Simulation summary

At the r2SCAN level, CuAlTe$_{2}$ in I-42d (+3% (100) biaxial strain) shows an energy difference ΔE with respect to the unstrained lattice of 10.87 meV per atom and an average in-plane stress (tensile positive) of 2.056 GPa.
According to LDA, Mg2HgZnTe4 in Pmm2 (-0.8% biaxial strain in the (100) plane) has an energy difference ΔE with respect to the unstrained lattice of 1.058 meV per atom and an average in-plane stress (tensile positive) of -0.641 GPa.
According to r2SCAN, NaMg2AlS4 in I-42m (+1.2% biaxial strain in the (100) plane) has an energy difference ΔE with respect to the unstrained lattice of 1.290 meV per atom and an average in-plane stress (tensile positive) of 0.750 GPa.
At the PET-OMat-S (machine-learned potential) level, c-TiS$_{2}$ (applied [110]–[001] shear of +6.75%) shows an energy difference ΔE with respect to the unstrained lattice of 9.314 meV per atom and a tangential stress of 2.286 GPa.